{"formula": "Cu2Ir", "sg": "P-3m1", "case": "-1.5% biaxial strain in the (0001) plane", "xc": "DFT-PBE", "electronic density of states near the Fermi level (within about 0.2 eV) [states/eV per atom]": 0.654, "strain energy per atom [meV atom⁻¹]": 8.832, "half-trace of the in-plane stress tensor (compression negative) [GPa]": -7.246}
{"formula": "Ni2PtCo", "sg": "Cmmm", "xc": "DFT-r2SCAN", "remark": "doubtful: it includes the strain energy of another functional's geometry", "E_form [eV per atom]": -0.05}
{"formula": "BiTl2SbTe4", "sg": "C2/m", "xc": "DFT-PBE", "remark": "doubtful: the gap is so narrow that the bands may be crossed or inverted", "calculated smallest valence-to-conduction band gap at the same k-point [eV]": 0.099}
{"formula": "Zn2SrPAs", "sg": "P4mm", "xc": "DFT-r2SCAN", "density ρ [g/cm^3]": 4.484, "avg. NN distance r_NN [Å]": 2.568, "lattice parameter a [Å]": 4.148, "c-axis lattice parameter [Å]": 6.979, "mean bond length between the Zn site and its 8 nearest neighbours [Å]": 2.734}
{"formula": "InBAsSb", "sg": "R3m", "xc": "DFT (LDA)", "G_H [GPa]": 44.08, "aggregate Young's modulus Y (VRH) [GPa]": 110.2, "single-crystal elastic constant C11 [GPa]": 130.4, "single-crystal elastic constant C12 [GPa]": 38.96, "single-crystal elastic constant C13 [GPa]": 37.09}
{"formula": "Al3GaP3As", "sg": "R3m", "xc": "DFT-PBEsol", "conduction-band effective mass [mₑ]": 0.33}
{"formula": "Si2GeN4", "sg": "P2_1/m", "case": "+2% uniaxial strain along [010]", "xc": "DFT-PBEsol", "reciprocal of the direction-averaged inverse hole effective mass [mₑ]": 1.067, "strain energy per atom [meV atom⁻¹]": 5.916, "σ_uniaxial (tensile > 0) [GPa]": 8.445}
{"formula": "InGaAlP3", "sg": "P3m1", "xc": "PET-OMat-S (machine-learned potential)", "lowest zone-centre optic mode frequency (negative when imaginary) [1/cm]": 57.07}
{"formula": "PtN6H12O4", "sg": "C2/m", "xc": "rev-vdW-DF2", "remark": "doubtful: the cells may be in different spin or electronic states, so their differences needn't come from the stated change", "E_form [eV per atom]": -0.35}
{"formula": "layered α-AlLiO2", "xc": "r2SCAN+D3(BJ)", "remark": "doubtful", "lowest zone-centre optic mode frequency (negative when imaginary) [1/cm]": 379.0}
{"formula": "antifluorite Rh2As", "xc": "MACE-MPA-0 (machine-learned potential)", "longitudinal acoustic velocity (polycrystalline average) [km s⁻¹]": 5.605, "shear sound speed (polycrystalline) [km s⁻¹]": 2.858, "elastic-constant Debye temperature T_D [K]": 382.1}
{"formula": "4H-GeC", "case": "+2% biaxial strain in the (0001) plane", "xc": "SCAN", "reciprocal of the direction-averaged inverse hole effective mass [mₑ]": 0.365, "strain energy per atom [meV atom⁻¹]": 13.71, "half-trace of the in-plane stress tensor (compression negative) [GPa]": 9.426}